DFT results

When the Sc-Au-Cu compound Sc3Au2Cu (P4/mmm, No. 123) is calculated with PBEsol (remark: without LO-TO splitting), the highest phonon wavenumber at q = 0 (without LO–TO splitting) is 229 1/cm. When Fe5Si (P-3m1) is calculated with MACE-MPA-0 (machine-learned potential) (remark: without LO-TO splitting), the highest phonon wavenumber at q = 0 (without LO–TO splitting) is 303 1/cm. When Sb6SeTe8 (C2/m, No. 12) is calculated with PET-OMat-S+D3(BJ) (machine-learned potential) (remark: without LO-TO splitting), the highest phonon wavenumber at q = 0 (without LO–TO splitting) is 168 1/cm. We ran PBEsol on the Mn-Rh-Pt compound Mn3Rh2Pt (P-3m1, No. 164) (remark: without LO-TO splitting) and found that its highest phonon wavenumber at q = 0 (without LO–TO splitting) is 249 1/cm. When the potassium rhodium telluride KRhTe2 (P-3m1, No. 164) is calculated with PET-OMAD-S (machine-learned potential) (remark: without LO-TO splitting), the highest phonon wavenumber at q = 0 (without LO–TO splitting) is 195 1/cm. We ran MACE-MPA-0 (machine-learned potential) on ScHfRuCo (P4mm) (remark: without LO-TO splitting) and found that its highest phonon wavenumber at q = 0 (without LO–TO splitting) is 241 1/cm. When the hafnium zirconium carbide HfZr4C5 (I4/mmm, No. 139) is calculated with PET-OMat-S (machine-learned potential) (remark: without LO-TO splitting), the highest phonon wavenumber at q = 0 (without LO–TO splitting) is 587 1/cm. We ran PBEsol on the Zr-Ru-Cu compound Zr5Ru4Cu (P4/mmm, No. 123) (remark: without LO-TO splitting) and found that its highest phonon wavenumber at q = 0 (without LO–TO splitting) is 266 1/cm.